Simulation summary

* Dy2RuB6 (Pbam, no. 55), (100) slab, terminated by Dy (out of DyB) over B and DyB: r²SCAN work function φ 3.11 eV